Relaxed structures from a DFT study of these cases:
- an O vacancy with added 2 H near the interface of amorphous Al2O3 on amorphous SiO2
- an O vacancy near the interface of amorphous Al2O3 on amorphous SiO2

They can include metastable forms and reference structures, such as a clean host or a free molecule. Learned potentials proposed many of the starting structures, and made any amorphous part.

A periodic cell (Al52H2O147Si35, charge +3, net moment 1 μB), relaxed in r2SCAN:
236
Lattice="11 0 0 0 11 0 0 0 24.3453" pbc="T T T"
Al 5.442 1.013 0.09
Al 2.568 2.88 0.066
O 2.953 6.34 0.134
Si 7.197 7.446 0.221
O 1.094 1.961 0.349
O 4.231 8.741 0.345
Si 8.981 5.179 0.419
O 4.123 2.12 0.505
O 2.348 10.307 0.53
Al 6.098 4.868 0.564
Al 0.842 0.226 0.715
Al 10.594 2.847 0.834
Al 9.993 7.752 1.128
O 9.572 1.546 1.229
O 7.732 4.378 1.168
O 6.147 6.633 1.236
O 8.209 8.322 1.196
Al 3.808 10.123 1.479
O 1.897 7.961 1.603
O 5.23 0.14 1.689
O 2.676 3.714 1.7
O 9.631 6.066 1.673
Al 2.5 6.322 1.874
O 5.497 4.095 2.014
Al 4.214 2.959 2.145
O 10.994 3.651 2.384
O 10.602 8.486 2.538
O 0.675 10.852 2.483
Al 8.558 1.274 2.557
Al 7.743 9.079 2.776
Al 1.335 9.174 2.768
O 7.593 10.803 2.784
Al 7.167 4.053 2.97
Al 10.326 5.165 3.048
Al 5.543 6.729 2.955
O 7.112 2.228 3.094
Al 1.595 3.679 3.134
O 1.396 5.597 3.117
O 3.793 6.502 3.13
O 3.158 9.835 3.089
Al 5.945 0.816 3.217
O 6.331 8.224 3.522
O 4.416 1.932 3.575
O 8.774 4.406 3.696
Al 0.321 0.813 3.894
O 6.318 5.456 3.941
O 9.645 1.405 3.978
O 1.549 2.046 3.993
O 8.682 8.415 4.102
O 2.889 3.998 4.323
Al 10.372 7.927 4.315
O 1.097 8.506 4.388
O 10.262 6.185 4.497
Al 2.857 5.742 4.603
Al 3.85 10.229 4.647
O 5.556 10.752 4.623
Al 3.15 2.308 4.947
Al 7.326 8.196 5.238
Al 9.188 5.025 5.406
O 0.275 10.814 5.411
O 3.02 0.519 5.549
Al 9.393 2.322 5.461
O 10.613 3.595 5.647
O 3.446 8.796 5.639
Al 5.956 5.757 5.671
O 4.192 5.606 5.766
O 7.851 6.338 5.846
O 8.223 3.538 6.015
Al 1.713 8.328 5.976
O 7.908 9.814 6.023
O 1.847 6.565 6.08
O 5.879 7.541 6.134
O 10.278 8.378 6.237
Al 6.502 10.926 6.165
Al 9.682 10.221 6.373
Al 1.621 0.13 6.519
O 9.498 1.06 6.678
O 6.487 1.531 6.654
O 3.353 2.95 6.7
H 7.794 6.338 6.835
Al 4.589 8.438 6.907
O 5.962 4.473 6.954
Al 7 3.065 7.116
Al 4.201 4.502 7.224
O 9.805 5.521 7.181
O 5.545 9.892 7.166
Al 10.683 3.999 7.351
O 1.667 9.541 7.377
Al 9.981 7.239 7.596
O 1.228 1.363 7.699
O 1.341 4.253 7.798
Al 1.821 5.942 7.758
Al 2.355 2.789 8.23
O 9.986 10.283 8.185
Al 10.498 1.066 8.257
O 3.505 5.924 8.266
O 9.997 2.81 8.493
O 0.545 7.021 8.454
O 3.973 8.776 8.576
O 8.648 7.844 8.664
O 7.29 3.196 8.918
Al 5.629 9.772 8.909
O 4.156 3.669 8.975
Al 2.39 9.404 9.006
Al 8.737 9.55 9.211
O 7.267 10.537 9.169
Al 7.066 6.78 9.41
O 5.01 0.265 9.674
Al 5.771 3.699 9.723
Al 8.854 3.023 9.801
O 6.149 8.286 9.925
O 1.891 2.689 9.954
O 5.734 5.424 10.032
O 2.451 10.823 10.038
Al 3.764 5.392 10.054
O 10.886 0.836 10.155
O 1.817 5.472 10.197
Al 0.709 6.846 10.215
O 1.857 8.252 10.335
Al 6.645 0.76 10.398
O 8.418 1.44 10.635
Al 1.581 1.208 10.855
O 9.763 4.066 10.873
O 9.195 9.895 10.853
Si 9.644 0.38 11.146
O 5.955 2.509 11.067
O 7.845 6.605 11.115
O 10.359 7.312 11.122
Al 4.033 10.879 11.08
O 3.995 6.861 11.183
Al 1.592 3.949 11.279
H 7.389 5.851 11.55
Al 5.379 8.018 11.486
Si 2.842 7.946 11.61
O 3.393 4.154 11.661
O 3.924 9.185 11.711
O 5.926 10.943 11.871
O 3.094 0.92 12.118
Si 9.159 7.113 12.135
O 0.923 2.319 12.2
O 7.636 4.089 12.188
Si 9.259 4.3 12.41
Si 6.455 3.075 12.573
O 0.917 4.956 12.573
O 10.039 0.658 12.67
O 1.961 7.429 12.812
O 9.343 5.78 13.011
O 6.136 7.973 12.981
O 8.7 8.292 13.106
Si 10.766 1.97 13.332
O 5.362 3.978 13.32
Si 3.745 4.074 13.274
O 6.953 1.783 13.395
O 9.741 3.196 13.44
Si 6.226 0.322 13.452
Si 1.615 5.984 13.591
Si 3.317 1.119 13.752
Si 7.302 8.566 13.924
O 3.196 2.713 13.98
O 3.072 5.346 14.013
O 4.775 0.526 14.12
O 7.134 10.188 14.104
O 2.247 0.218 14.523
O 0.175 1.643 14.829
O 0.627 6.404 14.752
O 7.298 7.87 15.351
Si 1.116 0.601 15.642
O 0.312 10.323 16.138
Si 10.972 6.52 16.226
O 9.775 5.446 16.421
O 10.345 7.995 16.458
O 1.838 1.325 16.849
Si 6.955 7.896 16.943
O 5.455 7.338 17.159
O 1.175 6.263 17.25
Si 10.728 9.332 17.286
O 7.126 9.459 17.422
O 8.198 1.209 17.65
O 1.78 3.743 17.66
O 7.834 6.748 17.656
Si 8.858 5.508 17.774
O 3.259 8.352 17.882
O 8.193 4.02 17.956
O 9.509 10.011 18.072
Si 1.912 2.231 18.172
Si 1.94 5.244 18.227
O 3.49 5.716 18.199
Si 4.282 7.141 18.233
Si 8.03 10.628 18.163
O 0.766 8.96 18.444
Si 8.037 2.544 18.631
O 3.348 2.002 18.883
O 9.832 5.99 18.972
Si 2.265 8.997 18.978
O 0.789 1.732 19.254
O 6.554 2.306 19.271
O 2.663 10.517 19.253
O 1.227 5.234 19.69
O 7.386 10.819 19.652
O 4.807 7.283 19.782
Si 3.384 0.773 19.942
O 9.097 2.479 19.881
O 4.888 0.38 20.246
Si 6.374 0.979 20.203
Si 10.777 5.717 20.252
O 2.419 8.103 20.319
Si 0.85 1.355 20.85
Si 3.756 7.507 21.002
O 9.886 4.706 21.133
O 2.44 1.195 21.221
O 0.051 0.037 21.325
Si 9.652 3.144 21.262
O 0.066 6.901 21.27
O 6.621 1.409 21.721
O 0.105 2.535 21.662
O 3.459 6.177 21.857
O 4.358 8.598 22.041
O 9.882 8.939 22.157
O 8.606 2.89 22.473
Si 0.035 7.855 22.542
Si 10.112 10.481 22.538
O 8.713 0.265 22.683
Si 7.769 1.556 22.828
O 1.521 8.388 22.884
O 2.617 4.046 23.191
Si 3.529 5.36 23.239
Si 5.099 9.168 23.316
O 5.138 10.74 23.343
O 6.526 8.41 23.515
O 5.07 4.974 23.584
O 8.021 6.215 23.893
O 10.536 7.22 23.96
O 10.765 10.447 24.013
O 6.987 1.726 24.239
O 10.082 4.202 24.221
Al 2.443 8.373 24.306

A periodic cell (Al52H2O147Si35, charge +4), relaxed in r2SCAN:
236
Lattice="11 0 0 0 11 0 0 0 24.3453" pbc="T T T"
Al 5.388 0.973 0.062
Al 2.507 2.841 0.065
O 2.882 6.312 0.132
Si 7.14 7.388 0.19
O 4.176 8.692 0.329
O 1.051 1.901 0.362
Si 8.929 5.141 0.367
O 4.08 2.099 0.46
Al 6.01 4.774 0.485
O 2.316 10.26 0.589
Al 0.812 0.174 0.737
Al 10.551 2.785 0.841
O 7.66 4.322 1.06
O 6.081 6.503 1.126
Al 9.877 7.758 1.102
O 8.108 8.276 1.207
O 9.524 1.494 1.254
Al 3.79 10.015 1.53
O 9.571 6.043 1.622
O 1.848 7.939 1.646
O 5.142 0.14 1.691
O 2.64 3.624 1.743
Al 2.413 6.28 1.855
O 5.44 4.048 1.989
Al 4.186 2.874 2.114
O 10.974 3.541 2.409
O 0.605 10.814 2.523
Al 8.498 1.22 2.564
O 10.513 8.431 2.556
Al 5.446 6.708 2.837
Al 7.457 9.009 2.781
Al 1.247 9.132 2.812
O 7.532 10.758 2.823
Al 7.101 4.013 2.857
Al 10.367 5.143 2.922
O 1.274 5.535 3.029
O 5.878 8.36 3.043
O 7.048 2.195 3.054
O 3.705 6.391 3.124
O 3.049 9.809 3.137
Al 5.911 0.78 3.189
Al 1.566 3.644 3.162
O 8.748 4.32 3.484
O 4.343 1.921 3.607
Al 0.257 0.794 3.909
O 6.309 5.503 3.896
O 9.581 1.368 4.021
O 1.471 2.036 4.119
O 8.415 8.226 4.069
Al 10.199 7.844 4.232
O 2.812 3.999 4.426
O 10.178 6.1 4.453
O 0.909 8.51 4.494
Al 2.932 5.718 4.649
Al 3.838 10.22 4.628
O 5.512 10.757 4.61
Al 3.112 2.291 4.997
Al 9.049 4.853 5.121
Al 9.332 2.276 5.488
O 0.159 10.797 5.465
O 2.981 0.475 5.597
O 3.546 8.721 5.584
Al 6.036 5.759 5.658
Al 7.814 8.14 5.715
O 8.036 3.421 5.801
O 10.399 3.688 5.771
O 4.242 5.754 5.854
O 7.928 6.071 5.926
Al 1.86 8.275 5.905
O 1.811 6.524 6.031
O 7.929 9.952 6.028
Al 6.445 10.935 6.115
O 6.146 7.545 6.22
O 9.707 8.235 6.276
Al 9.622 10.325 6.428
Al 1.556 0.066 6.518
O 6.327 1.493 6.704
O 9.442 1.116 6.787
O 3.274 3.009 6.831
Al 4.716 8.382 6.848
O 5.921 4.42 6.927
H 8.191 5.8 6.854
Al 6.946 3.001 7.064
O 5.597 9.864 7.156
Al 4.187 4.565 7.323
O 1.64 9.449 7.317
Al 10.428 4.045 7.497
O 1.121 1.294 7.693
O 9.492 5.496 7.724
Al 1.671 5.93 7.701
Al 9.864 7.202 7.731
O 1.126 4.268 7.787
Al 2.072 2.771 8.15
Al 10.433 1.08 8.35
O 3.286 5.88 8.32
O 9.945 10.27 8.256
O 0.472 7.077 8.442
O 3.985 8.735 8.476
O 9.974 2.788 8.652
O 8.533 7.912 8.735
O 7.391 3.095 8.838
Al 5.577 9.811 8.891
Al 2.416 9.335 8.959
O 4.322 3.915 9.13
O 7.245 10.633 9.197
Al 8.648 9.627 9.251
O 6.446 5.555 9.441
Al 6 3.916 9.575
Al 7.235 7.021 9.614
O 4.943 0.268 9.666
O 1.816 2.667 9.914
O 6.123 8.392 9.893
Al 8.83 3.119 9.976
O 2.431 10.739 10.033
Al 3.417 5.213 10.081
O 10.884 0.759 10.234
O 1.579 5.43 10.249
Al 0.616 6.891 10.246
Al 6.551 0.887 10.339
O 1.926 8.141 10.268
O 8.431 1.458 10.691
Al 1.643 1.17 10.871
O 5.981 2.62 10.911
O 10.11 4.019 10.945
O 9.125 9.943 11.013
O 4.135 6.677 11.088
O 10.175 7.283 11.091
Al 4.049 10.776 11.102
Si 9.644 0.504 11.255
Al 1.251 3.908 11.286
O 7.557 6.991 11.329
Si 2.975 7.797 11.503
Al 5.615 7.861 11.53
O 3.159 4.127 11.623
O 4.016 9.046 11.622
O 5.931 0.058 11.847
O 7.879 3.924 11.809
H 8.95 9.405 11.896
O 3.095 0.849 12.115
Si 8.957 7.122 12.149
O 0.9 2.26 12.24
Si 6.514 3.195 12.381
Si 9.432 4.345 12.428
O 1.994 7.29 12.646
O 0.741 4.911 12.69
O 9.999 0.663 12.79
O 5.404 4.213 12.964
O 9.185 5.806 13.036
Si 3.764 4.103 13.148
O 6.073 8.254 13.116
O 8.723 8.473 13.058
O 6.859 1.96 13.348
Si 6.243 0.446 13.423
Si 10.768 1.983 13.431
O 9.727 3.206 13.497
Si 1.587 5.96 13.588
Si 3.37 1.111 13.747
O 3.416 2.714 13.904
O 3.049 5.306 13.961
Si 7.313 8.765 13.987
O 4.801 0.465 14.124
O 7.273 10.402 14.068
O 2.261 0.298 14.546
O 0.658 6.51 14.741
O 0.202 1.701 14.917
O 7.387 8.029 15.381
Si 1.153 0.635 15.704
O 0.332 10.347 16.132
Si 10.982 6.564 16.226
O 9.787 5.482 16.397
O 10.347 8.032 16.46
O 1.874 1.327 16.921
Si 6.983 7.953 16.976
O 1.183 6.276 17.235
O 5.482 7.381 17.155
Si 10.739 9.365 17.292
O 7.131 9.504 17.48
O 7.86 6.779 17.637
O 8.204 1.246 17.666
O 1.783 3.755 17.684
Si 8.873 5.526 17.762
O 8.198 4.045 17.944
O 3.289 8.396 17.888
O 9.528 10.057 18.074
Si 1.92 2.256 18.236
Si 1.951 5.267 18.225
O 3.499 5.743 18.151
Si 4.297 7.165 18.223
Si 8.049 10.674 18.2
O 0.785 8.984 18.431
Si 8.032 2.58 18.646
O 3.349 2.032 18.954
O 9.847 5.988 18.964
Si 2.278 9.016 18.985
O 0.788 1.756 19.307
O 6.548 2.335 19.283
O 2.655 10.532 19.306
O 1.244 5.275 19.69
O 7.417 10.868 19.69
O 4.793 7.255 19.785
O 9.086 2.516 19.9
Si 3.384 0.784 19.995
Si 6.371 1.009 20.22
O 4.895 0.385 20.256
Si 10.785 5.734 20.255
O 2.397 8.079 20.296
Si 0.845 1.363 20.903
Si 3.721 7.471 20.991
O 9.909 4.719 21.149
O 2.438 1.207 21.276
Si 9.637 3.164 21.291
O 0.045 6.928 21.266
O 0.061 0.035 21.376
O 6.592 1.44 21.741
O 0.072 2.527 21.713
O 3.384 6.146 21.845
O 4.315 8.563 22.026
O 9.842 8.951 22.158
O 8.566 2.928 22.492
Si 0.009 7.879 22.54
Si 10.085 10.484 22.563
O 8.71 0.308 22.7
Si 7.741 1.58 22.847
O 1.499 8.411 22.875
O 2.473 4.035 23.216
Si 3.425 5.322 23.221
Si 5.053 9.121 23.304
O 5.112 10.693 23.328
O 4.951 4.864 23.534
O 6.475 8.36 23.488
O 8.033 6.215 23.837
O 10.536 7.256 23.972
O 10.714 10.403 24.054
O 10.072 4.165 24.25
O 6.935 1.709 24.254
Al 2.38 8.363 24.323

A periodic cell (Al52H2O147Si35, charge +2), relaxed in r2SCAN:
236
Lattice="11 0 0 0 11 0 0 0 24.3453" pbc="T T T"
Al 5.386 1.003 0.087
Al 2.52 2.896 0.081
O 2.908 6.329 0.137
Si 7.164 7.406 0.22
O 4.212 8.703 0.311
O 1.062 1.956 0.364
Si 8.957 5.158 0.436
O 4.074 2.124 0.483
Al 6.057 4.79 0.551
O 2.383 10.291 0.559
Al 0.883 0.216 0.724
Al 10.55 2.823 0.861
O 6.1 6.533 1.148
O 9.493 1.545 1.221
O 7.707 4.354 1.169
Al 9.906 7.752 1.169
O 8.142 8.301 1.214
Al 3.85 10.035 1.53
O 1.871 7.976 1.626
O 5.189 0.174 1.699
O 2.646 3.703 1.719
O 9.603 6.046 1.686
Al 2.414 6.306 1.868
O 5.472 4.057 2.025
Al 4.182 2.934 2.138
O 10.943 3.594 2.42
O 0.655 10.862 2.488
Al 8.53 1.283 2.586
O 10.553 8.507 2.56
Al 7.49 9.088 2.777
Al 1.301 9.18 2.803
O 7.543 10.833 2.792
Al 5.459 6.766 2.862
Al 7.144 4.1 2.992
O 1.276 5.57 3.038
O 5.909 8.425 3.004
O 7.101 2.262 3.132
Al 10.323 5.159 3.072
O 3.716 6.457 3.109
O 3.11 9.851 3.119
Al 5.946 0.842 3.228
Al 1.56 3.699 3.155
O 4.394 1.944 3.589
O 8.759 4.399 3.741
Al 0.317 0.843 3.896
O 6.308 5.558 3.89
O 9.629 1.402 3.997
O 1.565 2.054 3.994
O 8.473 8.407 4.07
Al 10.255 7.972 4.278
O 2.856 4.044 4.355
O 1.018 8.547 4.445
O 10.242 6.235 4.485
Al 2.968 5.761 4.649
Al 3.882 10.271 4.629
O 5.572 10.808 4.662
Al 3.148 2.337 4.957
Al 9.402 2.395 5.441
Al 9.13 5.132 5.439
O 0.269 10.861 5.431
O 3.029 0.532 5.562
O 10.682 3.586 5.61
O 3.537 8.814 5.601
Al 6.142 5.885 5.691
Al 7.739 8.147 5.662
O 4.306 5.742 5.787
O 7.92 6.37 5.858
Al 1.857 8.337 5.924
O 8.288 3.591 6.114
O 1.905 6.582 6.07
O 6.029 7.684 6.143
O 7.965 9.928 6.148
O 9.998 8.419 6.176
Al 6.5 10.964 6.206
Al 9.707 10.353 6.394
Al 1.632 0.151 6.527
O 9.544 1.158 6.705
O 6.542 1.567 6.702
O 3.388 2.996 6.682
O 5.981 4.508 6.934
Al 4.677 8.494 6.882
Al 7.006 3.12 7.153
Al 4.245 4.554 7.201
O 9.936 5.54 7.155
Al 10.723 3.997 7.306
O 1.662 9.528 7.328
O 5.587 9.947 7.258
Al 10.044 7.232 7.509
O 1.259 1.398 7.709
O 1.37 4.26 7.785
Al 1.828 5.952 7.756
O 10.034 10.389 8.233
Al 10.534 1.177 8.267
Al 2.416 2.832 8.25
O 3.493 5.873 8.311
H 7.52 5.633 8.414
O 0.583 7.093 8.425
O 9.995 2.889 8.535
O 3.943 8.755 8.522
O 8.8 7.973 8.607
O 7.202 3.204 8.982
O 4.129 3.614 8.98
Al 2.379 9.393 8.993
Al 5.607 9.634 8.993
Al 7.501 6.927 9.246
Al 8.796 9.636 9.196
O 7.262 10.427 9.352
O 4.974 0.168 9.688
O 6.147 8.006 9.672
Al 8.788 3.098 9.794
Al 5.686 3.664 9.829
O 1.821 2.721 9.957
O 2.405 10.85 9.989
Al 3.626 5.353 10.126
O 10.864 0.883 10.198
O 1.717 5.462 10.201
Al 0.71 6.909 10.217
O 1.862 8.272 10.34
Al 6.548 0.736 10.431
O 5.505 5.285 10.418
O 8.376 1.454 10.609
Al 1.602 1.231 10.857
O 9.671 4.063 10.944
O 7.741 6.646 10.986
O 10.266 7.286 11.047
O 9.27 9.958 10.967
O 5.889 2.432 11.122
O 3.943 6.889 11.124
Al 3.978 10.824 11.108
Si 9.634 0.561 11.198
Al 5.79 6.956 11.208
Al 1.46 3.957 11.287
Si 2.895 8.012 11.649
O 3.252 4.127 11.703
H 8.97 9.406 11.792
O 3.692 9.333 11.926
O 5.848 10.938 11.887
Si 8.991 7.026 11.974
O 3.066 0.997 12.072
O 0.851 2.318 12.226
O 7.559 3.97 12.296
Si 9.135 4.312 12.469
Si 6.365 2.989 12.646
O 0.804 4.953 12.588
O 9.919 0.751 12.743
O 1.918 7.377 12.744
O 6.043 7.708 12.772
O 8.556 8.366 12.834
O 9.193 5.823 13.008
Si 3.626 4.029 13.305
Si 10.721 2.047 13.4
O 5.24 3.882 13.358
Si 6.083 0.246 13.468
O 6.851 1.69 13.482
O 9.728 3.287 13.533
Si 1.549 5.992 13.558
Si 3.208 1.1 13.722
Si 7.103 8.416 13.741
O 3.061 2.681 14.026
O 2.975 5.314 14.039
O 6.912 10.015 14.046
O 4.643 0.491 14.141
O 2.103 0.194 14.444
O 0.569 6.45 14.718
O 0.1 1.667 14.892
O 7.221 7.731 15.184
Si 1.059 0.592 15.637
Si 10.949 6.516 16.199
O 0.262 10.322 16.162
O 9.786 5.407 16.408
O 10.298 7.978 16.46
O 1.845 1.308 16.814
Si 6.933 7.841 16.796
O 5.426 7.336 17.108
O 1.168 6.263 17.205
O 7.163 9.414 17.235
Si 10.695 9.304 17.296
O 7.798 6.698 17.534
O 8.191 1.171 17.592
O 1.763 3.739 17.645
Si 8.844 5.488 17.74
O 8.195 3.991 17.938
O 3.252 8.358 17.872
Si 1.896 2.221 18.137
O 9.481 9.972 18.097
Si 7.996 10.578 18.072
Si 1.912 5.248 18.201
O 3.465 5.717 18.177
Si 4.271 7.137 18.206
O 0.747 8.918 18.436
Si 8.024 2.5 18.585
O 3.326 1.985 18.856
O 9.78 6.039 18.946
Si 2.246 8.976 18.973
O 0.765 1.723 19.211
O 6.532 2.255 19.204
O 2.614 10.503 19.249
O 7.283 10.736 19.527
O 1.173 5.261 19.652
O 9.068 2.422 19.846
O 4.796 7.262 19.756
Si 3.343 0.763 19.925
Si 6.342 0.926 20.135
O 4.844 0.367 20.228
Si 10.723 5.735 20.232
O 2.409 8.072 20.304
Si 0.813 1.365 20.815
O 9.81 4.691 21.049
Si 3.756 7.491 20.991
O 2.401 1.204 21.194
Si 9.608 3.129 21.218
O 0.003 0.057 21.288
O 0.017 6.864 21.312
O 6.652 1.333 21.64
O 0.078 2.559 21.61
O 3.463 6.17 21.861
O 4.369 8.604 21.995
O 9.89 8.95 22.155
O 8.567 2.878 22.428
Si 10.111 10.494 22.538
Si 0.024 7.857 22.568
O 8.708 0.262 22.723
Si 7.736 1.541 22.799
O 1.526 8.376 22.87
O 2.535 4.055 23.192
Si 3.484 5.345 23.247
Si 5.093 9.139 23.301
O 5.15 10.713 23.34
O 6.508 8.363 23.488
O 5.007 4.885 23.579
O 8.052 6.213 23.886
O 10.541 7.283 24.012
O 10.818 10.481 23.982
O 6.904 1.762 24.169
O 10.058 4.181 24.231
Al 2.412 8.389 24.322

A periodic cell (Al52H2O147Si35, charge +4), relaxed in r2SCAN:
236
Lattice="11 0 0 0 11 0 0 0 24.3453" pbc="T T T"
Al 5.45 1.001 0.064
Al 2.57 2.86 0.07
O 2.962 6.32 0.145
Si 7.191 7.423 0.201
O 1.1 1.939 0.345
O 4.228 8.729 0.342
Si 8.99 5.167 0.397
O 4.13 2.104 0.487
Al 6.11 4.843 0.528
O 2.321 10.275 0.536
Al 0.821 0.208 0.699
Al 10.61 2.833 0.826
O 7.741 4.356 1.146
Al 9.991 7.741 1.098
O 9.591 1.529 1.215
O 6.148 6.608 1.228
O 8.203 8.299 1.179
Al 3.798 10.117 1.456
O 1.912 7.933 1.614
O 5.217 0.137 1.674
O 2.69 3.669 1.732
O 9.631 6.054 1.66
Al 2.511 6.298 1.883
O 5.503 4.074 1.985
Al 4.236 2.919 2.127
O 0.016 3.619 2.392
Al 8.551 1.25 2.516
O 10.614 8.465 2.512
O 0.664 10.847 2.476
Al 7.734 9.057 2.749
Al 1.337 9.173 2.739
O 7.585 10.78 2.759
Al 7.161 4.024 2.932
Al 5.546 6.683 2.94
Al 10.346 5.147 3.013
O 7.111 2.205 3.071
O 1.417 5.563 3.132
O 3.146 9.84 3.076
Al 5.949 0.795 3.191
Al 1.611 3.652 3.162
O 3.799 6.47 3.155
O 6.339 8.172 3.536
O 4.417 1.922 3.589
O 8.772 4.38 3.652
Al 0.308 0.81 3.876
O 6.281 5.401 3.949
O 9.627 1.385 3.956
O 1.55 2.025 4.042
O 8.689 8.421 4.075
Al 10.374 7.916 4.277
O 2.881 3.974 4.405
O 1.094 8.522 4.379
O 10.264 6.17 4.469
Al 2.874 5.716 4.62
Al 3.851 10.23 4.62
O 5.554 10.704 4.572
Al 3.168 2.29 4.977
Al 7.325 8.177 5.2
Al 9.166 5.002 5.324
Al 9.355 2.311 5.42
O 0.245 10.802 5.397
O 3.034 0.506 5.583
O 10.569 3.599 5.634
O 3.498 8.773 5.611
Al 5.938 5.732 5.676
O 7.841 6.304 5.74
O 4.173 5.635 5.851
Al 1.783 8.31 5.924
O 8.21 3.542 6.007
O 1.805 6.555 6.045
O 7.89 9.8 5.995
Al 6.498 10.924 6.094
O 5.942 7.518 6.224
O 10.217 8.37 6.206
Al 9.657 10.213 6.312
Al 1.6 0.08 6.49
O 6.43 1.553 6.47
O 9.44 1.055 6.656
H 7.917 6.292 6.706
O 3.344 2.985 6.87
Al 4.637 8.463 6.897
O 5.967 4.471 6.984
Al 6.97 3.023 7.068
O 5.548 9.94 7.145
O 9.691 5.544 7.185
Al 10.534 4.003 7.337
O 1.695 9.49 7.349
Al 4.21 4.55 7.36
Al 9.98 7.254 7.549
O 1.144 1.307 7.65
Al 1.71 5.923 7.692
O 1.189 4.256 7.782
Al 2.106 2.751 8.146
O 9.971 10.251 8.132
Al 10.435 1.032 8.224
O 3.323 5.9 8.336
O 10.004 2.782 8.515
O 0.476 6.998 8.47
O 8.621 7.845 8.644
O 4.044 8.779 8.573
O 7.335 3.002 8.851
Al 5.64 9.858 8.887
Al 2.441 9.37 8.978
O 7.27 10.644 9.119
O 4.409 3.972 9.194
Al 8.701 9.621 9.165
Al 7.37 7.037 9.644
O 5.005 0.326 9.674
Al 6.062 3.913 9.703
O 6.594 5.54 9.651
Al 8.867 2.977 9.822
O 1.916 2.68 9.912
O 6.248 8.389 9.947
O 2.465 10.782 10.013
O 10.881 0.784 10.129
Al 3.482 5.261 10.102
Al 0.681 6.865 10.234
O 1.653 5.404 10.281
O 1.948 8.161 10.264
Al 6.635 0.887 10.379
O 8.445 1.427 10.681
Al 1.592 1.172 10.813
O 9.165 9.866 10.818
O 9.639 4.114 10.904
O 6.109 2.695 11.068
O 4.123 6.76 11.083
Al 4.052 10.87 11.085
Si 9.651 0.337 11.151
O 7.983 6.813 11.324
O 10.462 7.427 11.26
Al 1.483 3.887 11.356
Si 2.934 7.841 11.536
Al 5.451 8.038 11.486
O 3.281 4.146 11.706
H 7.549 6.004 11.683
O 3.972 9.12 11.652
O 5.911 0.051 11.86
O 3.055 0.872 12.112
O 0.871 2.286 12.141
Si 9.311 7.223 12.334
O 7.6 4.3 12.418
Si 9.244 4.357 12.484
Si 6.463 3.185 12.636
O 10.062 0.589 12.672
O 0.868 4.876 12.687
O 2.044 7.311 12.72
O 6.227 8.06 12.968
O 9.459 5.823 13.102
Si 10.742 1.935 13.321
Si 3.671 4.048 13.317
O 5.28 4.002 13.333
O 8.822 8.389 13.296
O 6.929 1.864 13.427
O 9.698 3.145 13.401
Si 6.219 0.396 13.455
Si 1.596 5.961 13.626
Si 3.281 1.079 13.756
O 3.128 2.671 13.976
Si 7.344 8.655 13.98
O 4.756 0.531 14.113
O 3.027 5.31 14.09
O 7.154 10.278 14.094
O 2.221 0.168 14.524
O 0.628 6.53 14.739
O 0.192 1.649 14.808
O 7.255 7.945 15.388
Si 1.101 0.591 15.648
Si 10.959 6.556 16.227
O 0.254 10.35 16.154
O 9.762 5.472 16.386
O 10.32 8.015 16.492
O 1.847 1.319 16.836
Si 6.933 7.914 16.986
O 1.167 6.252 17.227
O 5.442 7.33 17.177
Si 10.7 9.354 17.318
O 7.096 9.469 17.487
O 8.171 1.214 17.666
O 1.738 3.728 17.651
O 7.83 6.755 17.653
Si 8.849 5.508 17.751
O 8.183 4.021 17.923
O 3.229 8.319 17.88
O 9.486 10.022 18.116
Si 1.894 2.219 18.168
Si 1.924 5.229 18.211
O 3.479 5.685 18.175
Si 4.259 7.114 18.233
Si 8.008 10.643 18.208
O 0.758 8.988 18.454
Si 8.02 2.56 18.631
O 3.328 2.011 18.887
O 9.831 5.962 18.951
Si 2.262 8.998 18.977
O 0.77 1.696 19.239
O 2.697 10.51 19.228
O 6.543 2.337 19.291
O 1.227 5.237 19.68
O 7.381 10.855 19.699
O 4.775 7.251 19.785
Si 3.376 0.776 19.94
O 9.086 2.507 19.878
Si 6.361 1.017 20.231
Si 10.773 5.714 20.237
O 4.88 0.412 20.272
O 2.401 8.115 20.328
Si 0.831 1.335 20.841
Si 3.728 7.493 21.001
O 9.899 4.714 21.148
O 2.418 1.174 21.215
O 0.055 6.92 21.231
O 0.033 0.019 21.328
Si 9.652 3.152 21.262
O 0.098 2.523 21.65
O 6.599 1.453 21.752
O 3.422 6.167 21.863
O 4.341 8.576 22.043
O 9.854 8.923 22.165
O 8.616 2.897 22.486
Si 0.016 7.839 22.526
Si 10.088 10.466 22.535
O 8.697 0.263 22.677
Si 7.773 1.566 22.837
O 1.498 8.363 22.899
O 2.603 4.035 23.208
Si 3.521 5.344 23.234
Si 5.092 9.149 23.305
O 5.136 10.721 23.334
O 6.517 8.39 23.504
O 5.066 4.959 23.562
O 8.006 6.186 23.876
O 10.51 7.176 23.934
O 10.734 10.421 24.017
O 10.106 4.194 24.224
O 7.002 1.714 24.263
Al 2.444 8.331 24.303
